formula, system, method, remark, "solute binding energy relative to a substitutional site in bulk NiSi, negative if bound [eV]"
Co_Ni substitutional defect at the (101) twin boundary in MnP-type NiSi, "solute on the Ni site 1.8 Å away from the interface plane, boundary area of 1.01 nm² per solute atom", r2SCAN, not checked against measurements, 0.19